formula	space group	functional	net magnetization [μB per atom]
NiTeSe	P3m1, no. 156	r²SCAN	0.0
SbF₅	P1̄, no. 2	r²SCAN+D4	0.0
Li4FeCr3O8	P-4m2	r²SCAN+U	0.0
Na₂Li₂Ba	I4/mmm, no. 139	PBE	0.0
NbCrAs	Pnma	PBE	0.6
Ba₂ZrGeO₆	P6₃/mmc, no. 194	r²SCAN	0.0
HfTaGaC	R3m, no. 160	PBEsol	0.0
Nb₂FeCo₃	R3̄m, no. 166	LDA	0.3
ScVCrH₇	Cmcm, no. 63	r²SCAN	0.0
rhombohedral CsPbF₃	-	r²SCAN	0.0
Ag₃Pd₄O₁₂	Immm, no. 71	PBEsol	0.0
Cs2NaInH6	Fm-3m	r²SCAN	0.0